We ran r²SCAN ΔSCF on HSE06 geometries on an N atom (bonded to 3 Ga at 1.91 to 1.97 Å and 1 Al at 1.93 Å; 2.3 Å from the defect's centre; 1.6 Å into the Al0.25Ga0.75N from the interface at the N face (000-1) of GaN) at interstitial H (charge -1; 0.3 Å into the Al0.25Ga0.75N from the interface at the N face (000-1) of GaN) in a stack of coherently strained Al<sub>0.25</sub>Ga<sub>0.75</sub>N on GaN(0001) (remark: atoms' shifts narrowly missed their lab check; one small model of the interface; the alloy is an ordered stand-in; includes this model's interface dipole) and found that its core-level N 1s binding-energy shift (relative to the mean line inside the GaN without the defect) is -0.85 eV.

We ran HSE06 + transition-state theory with a kT/h prefactor on an N vacancy near the interface of SiO2 on the polar faces of GaN (0.7 Å into the GaN from interface 2, the N face, (000-1), of GaN against SiO2, total charge +1, reaction: among the atoms of the N vacancy + H2, a step that breaks Ga-H and Si-H and forms Ga-H and Si-H) (remark: one path at one site in one model; a more direct path may be much lower; the products have a lower arrangement; not checked against measurements) and found that its log10 of the zero-point-corrected reverse rate per second (at 125 °C) is 7.1 and its log10 of the zero-point-corrected reverse rate per second (at 400 °C) is 9.7.

We ran harmonic transition-state theory on RPBE//rev-vdW-DF2 on the reaction TiCpCl3* → Ti(cyclo[CCHCHCHCH])Cl3* + H* on Al-terminated Al3Ti(110) precovered with 7.1 CH3 per nm² (periodic surface cell of 1.4 square nanometres) (remark: the layer has a lower arrangement that the search missed; the search may have missed a lower arrangement of the layer; the layer is metastable; may be too fast, as any rise to the separated fragments isn't counted) and found that its log10 of the reaction probability per collision from the gas (300 °C, if the layer doesn't block it) is -39.4.

When interstitial B near the interface of HfO2/SiO2 on Si(001) (model 2) (0.0 Å into the amorphous SiO2 from interface 3, the second interface of SiO2 with HfO2, bonded to 2 O at charge +3, bonded to 2 Hf + 1 O at charge -1, Fermi level at the VBM of Si, against α-rhombohedral B) is calculated with HSE06 hybrid DFT (remark: one site in one model; not converged with the cell's size; its depth differs with its charge; not checked against measurements), the formation energy (charge +2) is 1.72 eV.

We ran r2SCAN meta-GGA on N on As's site with added H near the interface of Al2O3 on As-terminated In0.5Ga0.5As(001) (3.8 Å into the In0.5Ga0.5As from interface 1, the upper As-terminated (001) face of In0.5Ga0.5As against Al2O3) (remark: one site in one model; this method missed its lab check) and found that its N-H bond length (charge state +1) is 1.025 Å, its harmonic N-H stretch wavenumber (charge state +1) is 3376 cm-1, its anharmonic N-H stretch wavenumber (charge state +1) is 3216 cm-1, its harmonic N-D stretch wavenumber (charge state +1) is 2466 cm-1 and its anharmonic N-D stretch wavenumber (charge state +1) is 2381 cm-1.

We ran TASK on F on N's site with added H near the interface of Al2O3 on GaN(0001) (6.2 Å into the GaN from interface 1, the Ga face, (0001), of GaN against Al2O3) (remark: one site in one model; the same calculation in HSE06 missed its lab check) and found that its transition level above valence band of GaN (+3/+1) is 0.89 eV.

We ran PBEsol on HSE06 geometries on the complex formed by Si on the N site and Ge on the Si site in β-Si<sub>3</sub>N<sub>4</sub> (charge +2, spin 1/2, on the N site with 3 Si at a mean 1.74 Å, about Cs symmetry, nucleus: Si with 4 N at 1.73 to 1.74 Å, 4.81 Å from the atom with the most spin, mean of 2 alike) and found that its net spin on the atom (in its Voronoi cell) is 0.008 electrons.

We ran harmonic transition-state theory on r²SCAN+rVV10//rev-vdW-DF2 on the splitting of an adsorbed H<sub>2</sub> molecule into 2 H adatoms on N-precovered Ir(111), N coverage 5.8 nm⁻² (periodic surface cell of 1.03 square nanometres) (remark: the same calculation in rev-vdW-DF2 missed its lab check on clean surfaces' barriers; the saddle is mainly another motion than the bond's breaking) and found that its log10 of the backward rate constant in s⁻¹ (300 °C, per site at unit coverages) is 6.0 and its log10 of the reaction probability per collision from the gas (300 °C, if the layer doesn't block it) is -0.1.

When F_O-doped Zn<sub>2</sub>SnO<sub>4</sub> (P<sub>4122</sub>) at 3.12% site fraction, 1.5×10²¹ F/cm³ (neutral charge state, periodic dopant images, 3 Zn and 1 Sn nearest neighbours, cell held at the pristine r2SCAN lattice, site symmetry 1, SOC neglected) is calculated with HSE06 on r²SCAN geometries (remark: not checked against measurements; another form is close in energy, and other methods may prefer it), the Fermi level above the conduction band edge (undoped host with as many electrons in jellium) is 1.439 eV.

When reacted HBr (split into Br (on In) and H (on O)) on surface-hydroxylated bixbyite-structured In<sub>2</sub>O<sub>3</sub>(111) bearing 3.4 bridge-bonded OH per nm² (adsorbate coverage of 0.56 per nm²) is calculated with r²SCAN on r²SCAN+rVV10 geometries (remark: other products may be lower), the shift of the vacuum level by the adsorbate (relative to the adsorbate-free surface) is 0.37 eV.

We ran ωB97M-V//ωB97X-D3(BJ) on gaseous TePhCl (name: chloro(phenyl)tellurium) and found that its Te 5p share of the extra electron's orbital in the relaxed anion is 67 %, its Cl 3p share of the extra electron's orbital in the relaxed anion is 27 % and its root-mean-square radius of the extra electron's orbital in the relaxed anion is 2.1 Å.

When gaseous Ni(SiHCl2)Cl is calculated with ωB97M-V//ωB97X-D3(BJ), the energy of the triplet relative to the singlet is 25.3 kJ/mol.